First-principles data

Calculations on aqueous [WOF5]⁻ + H⁺ + e⁻ → [WF5(OH)]⁻ with ωB97M-V/C-PCM//B3LYP-D4 with no outer waters (remark: the same calculation in ωB97M-V/SMD missed its lab check) yield a standard reduction potential on the SHE scale of -0.45 V. Calculations on the half-cell reaction [TeO2F(OH)3]²⁻(aq) + 2 H⁺(aq) + 2 e⁻ ⇌ [TeO2F(OH)]²⁻(aq) + 2 H2O in water with PBE0-D3(BJ)/SMD//B3LYP-D4 with 12 explicit outer waters (remark: the method's mean absolute error on like measurements is 0.19 V) yield a standard reduction potential on the SHE scale of 1.06 V. Calculations on the aqueous [Mn(NH3)5(H2O)]³⁺/²⁺ couple with LC-ωPBE-D3(BJ)/SMD//B3LYP-D4 with no outer waters and a literature proton hydration energy (remark: the same calculation in ωB97M-V/SMD missed its lab check; the method's mean absolute error on like measurements is 0.44 V) yield a standard reduction potential on the SHE scale of 0.98 V. Calculations on the aqueous [WOF3(OH)(H2O)]⁻/[WF3(OH)3]²⁻ couple with ωB97M-V/SMD//B3LYP-D4 with no outer waters and a literature proton hydration energy (remark: this method missed its lab check; the method's mean absolute error on like measurements is 0.49 V) yield a standard reduction potential on the SHE scale of -1.40 V. Calculations on the aqueous one-electron couple [TiCl5(H2O)]⁻ + e⁻ ⇌ [TiCl5(H2O)]²⁻ with r2SCAN-D4/SMD//B3LYP-D4 with no outer waters and a literature proton hydration energy (remark: the same calculation in ωB97M-V/SMD missed its lab check; the method's mean absolute error on like measurements is 0.26 V) yield a standard reduction potential on the SHE scale of -0.50 V. With r2SCAN-D4/SMD//B3LYP-D4 with no outer waters, we obtain for the aqueous half-reaction [SbOF3(OH)2]²⁻ + 2 H⁺ + 2 e⁻ ⇌ [SbF3(OH)2]²⁻ + H2O (remark: the same calculation in ωB97M-V/SMD missed its lab check; the method's mean absolute error on like measurements is 0.26 V) a standard reduction potential on the SHE scale of 0.39 V. With r2SCAN-D4/SMD//B3LYP-D4 with no outer waters and a literature proton hydration energy, we obtain for the aqueous one-electron couple [WOF4(OH)]⁻ + e⁻ ⇌ [WOF4(OH)]²⁻ (remark: the same calculation in ωB97M-V/SMD missed its lab check; the method's mean absolute error on like measurements is 0.26 V) a standard reduction potential on the SHE scale of -1.05 V. Calculations on the aqueous half-reaction [VOF(OH)2] + 2 H2O + H⁺ + e⁻ ⇌ [VOF(OH)(H2O)3] with LC-ωPBE-D3(BJ)/SMD//B3LYP-D4 with no outer waters (remark: the same calculation in ωB97M-V/SMD missed its lab check; the method's mean absolute error on like measurements is 0.44 V) yield a standard reduction potential on the SHE scale of 0.57 V. Calculations on the aqueous half-reaction [TiOCl4]²⁻ + H2O + H⁺ + e⁻ ⇌ [TiCl4(OH)(H2O)]²⁻ with r2SCAN-D4/SMD//B3LYP-D4 with no outer waters (remark: the same calculation in ωB97M-V/SMD missed its lab check; the method's mean absolute error on like measurements is 0.26 V) yield a standard reduction potential on the SHE scale of -0.64 V. Calculations on the aqueous half-reaction [Cu(C4H4O5)(H2O)5] + e⁻ ⇌ [Cu(C4H4O5)(H2O)2]⁻ + 3 H2O (ligand, in any protonation state: L-malate) with ωB97M-V/SMD//B3LYP-D4 with 12 explicit outer waters (remark: the method's mean absolute error on like measurements is 0.19 V) yield a standard reduction potential on the SHE scale of -0.09 V. With r2SCAN-D4/SMD//B3LYP-D4 with 12 explicit outer waters, we obtain for the aqueous [WO2F3(OH)]²⁻/³⁻ couple (remark: the method's mean absolute error on like measurements is 0.30 V) a standard reduction potential on the SHE scale of -1.51 V. With ωB97M-V/SMD//B3LYP-D4 with 12 explicit outer waters, we obtain for the aqueous half-reaction [TiOF2(OH)2]²⁻ + H2O + H⁺ + e⁻ ⇌ [TiF2(OH)3(H2O)]²⁻ (remark: the method's mean absolute error on like measurements is 0.19 V) a standard reduction potential on the SHE scale of -0.44 V. With PBE0-D3(BJ)/SMD//B3LYP-D4 with no outer waters, we obtain for the electrochemical reduction of [GeF(OH)4]⁻(aq) to [GeF(OH)2]⁻(aq) + 2 H2O by 2 e⁻ and 2 H⁺ (remark: the same calculation in ωB97M-V/SMD missed its lab check; the method's mean absolute error on like measurements is 0.38 V) a standard reduction potential on the SHE scale of -0.12 V. With r2SCAN-D4/SMD//B3LYP-D4 with 12 explicit outer waters, we obtain for the aqueous half-reaction [Cu(C6H12NO4)(H2O)2]⁺ + e⁻ ⇌ [Cu(C6H12NO4)(H2O)] + H2O (ligand, in any protonation state: bicinate) (remark: the method's mean absolute error on like measurements is 0.30 V) a standard reduction potential on the SHE scale of -0.52 V. With r2SCAN-D4/SMD//B3LYP-D4 with 12 explicit outer waters, we obtain for the aqueous [Cu(C6H15NO3)(H2O)]²⁺/⁺ couple (ligand, in any protonation state: triethanolamine) (remark: the method's mean absolute error on like measurements is 0.30 V) a standard reduction potential on the SHE scale of -0.28 V. Calculations on the aqueous half-reaction [CeF2(H2O)7]²⁺ + e⁻ ⇌ [CeF2(H2O)6]⁺ + H2O with PBE0-D3(BJ)/SMD//B3LYP-D4 with no outer waters and a literature proton hydration energy (remark: the same calculation in ωB97M-V/SMD missed its lab check; the method's mean absolute error on like measurements is 0.38 V) yield a standard reduction potential on the SHE scale of 1.76 V. With DLPNO-CCSD(T)/CBS//B3LYP-D4 plus ωB97M-V/SMD solvation with no outer waters and a literature proton hydration energy, we obtain for the aqueous half-reaction [GeCl(OH)3] + 2 e⁻ ⇌ [GeOCl(OH)]²⁻ + H2O (remark: the same calculation in ωB97M-V/SMD missed its lab check; the method's mean absolute error on like measurements is 0.29 V) a standard reduction potential on the SHE scale of -1.00 V. With PBE0-D3(BJ)/SMD//B3LYP-D4 with no outer waters and a literature proton hydration energy, we obtain for the aqueous half-reaction [Ru(NH3)5(H2O)2]⁴⁺ + e⁻ ⇌ [Ru(NH3)5(H2O)]³⁺ + H2O (remark: the same calculation in ωB97M-V/SMD missed its lab check; the method's mean absolute error on like measurements is 0.38 V) a standard reduction potential on the SHE scale of 2.67 V. With LC-ωPBE-D3(BJ)/SMD//B3LYP-D4 with no outer waters and a literature proton hydration energy, we obtain for the aqueous half-reaction [Cu(C5H8NO2)(H2O)4]⁺ + e⁻ ⇌ [Cu(C5H8NO2)(H2O)] + 3 H2O (ligand, in any protonation state: L-prolinate) (remark: the same calculation in ωB97M-V/SMD missed its lab check; the method's mean absolute error on like measurements is 0.44 V) a standard reduction potential on the SHE scale of 0.32 V. With LC-ωPBE-D3(BJ)/SMD//B3LYP-D4 with no outer waters and a literature proton hydration energy, we obtain for the half-reaction [GeF2(OH)2(H2O)2](aq) + 2 e⁻ ⇌ [GeOF2]²⁻(aq) + 3 H2O (remark: the same calculation in ωB97M-V/SMD missed its lab check; the method's mean absolute error on like measurements is 0.44 V) a standard reduction potential on the SHE scale of -0.93 V. Calculations on the aqueous half-reaction [VO2F(OH)]⁻ + H2O + H⁺ + e⁻ ⇌ [VOF(OH)2(H2O)]⁻ with LC-ωPBE-D3(BJ)/SMD//B3LYP-D4 with no outer waters (remark: the same calculation in ωB97M-V/SMD missed its lab check; the method's mean absolute error on like measurements is 0.44 V) yield a standard reduction potential on the SHE scale of 0.38 V. With PBE0-D3(BJ)/SMD//B3LYP-D4 with no outer waters and a literature proton hydration energy, we obtain for the aqueous half-reaction [Cu(NH3)(H2O)5]³⁺ + e⁻ ⇌ [Cu(NH3)(H2O)4]²⁺ + H2O (remark: the same calculation in ωB97M-V/SMD missed its lab check; the method's mean absolute error on like measurements is 0.38 V) a standard reduction potential on the SHE scale of 3.20 V. Calculations on the half-reaction [Te(OH)6](aq) + 2 e⁻ ⇌ [TeO3]²⁻(aq) + 3 H2O with PBE0-D3(BJ)/SMD//B3LYP-D4 with 12 explicit outer waters (remark: the method's mean absolute error on like measurements is 0.19 V) yield a standard reduction potential on the SHE scale of 0.59 V. Calculations on the H⁺-coupled one-electron reduction of aqueous [TiOF3(OH)]²⁻ to [TiF3(OH)2]²⁻ with r2SCAN-D4/SMD//B3LYP-D4 with 12 explicit outer waters (remark: the method's mean absolute error on like measurements is 0.30 V) yield a standard reduction potential on the SHE scale of -1.16 V.